Computed values

amorphous InGaZnO4 of low density (5.53 g/cm³), O atom (bonded to 1 In and 2 Ga at 1.83 to 2.12 Å), defect-free, quenched sample 5
functional: r2SCAN with semicore states
remark: such values missed their lab check; a learned potential made the glass
¹⁷O quadrupole coupling constant (C_Q): 3.13 MHz